## PbN3Cl (space group P21/m), +2.4% uniaxial strain along [001], other dimensions held
r²SCAN results
lowest optical phonon at the zone centre (negative if imaginary): 20.61 cm⁻¹
mean electronic relative permittivity: 4.787
long-wavelength refractive index (mean over directions): 2.188

## rhombohedral GeBiTe3 (space group R-3)
rVV10 results
lowest optical phonon at the zone centre (negative if imaginary): 27.22 cm⁻¹

## tetragonal Hf-Ir-Ga compound HfIrGa5 (space group P4/mmm)
PET-OMat-S (machine-learned potential) results
lowest optical phonon at the zone centre (negative if imaginary): 73.09 cm⁻¹

## monoclinic Pd-Au compound PdAu (space group C2/m)
r²SCAN results
lowest optical phonon at the zone centre (negative if imaginary): 70.12 cm⁻¹

## tetragonal copper cadmium gallium sulfide CuCd2GaS4 (space group I-4), on the lattice of CuHg2GaS4
GGA-PBEsol results
lowest optical phonon at the zone centre (negative if imaginary): 61.78 cm⁻¹

## tetragonal CaTl2GeSe4 (space group I-42m)
BEEF-vdW results
lowest optical phonon at the zone centre (negative if imaginary): 26.26 cm⁻¹

## monoclinic Sc4GeO8 (space group C2/m), on the lattice of Ga4GeO8
r²SCAN results
lowest optical phonon at the zone centre (negative if imaginary): 128.1 cm⁻¹
mean electronic relative permittivity: 4.163
long-wavelength refractive index (mean over directions): 2.041

## rhombohedral Al4BSb5 (space group R3m)
GGA-PBEsol results
lowest optical phonon at the zone centre (negative if imaginary): 35.31 cm⁻¹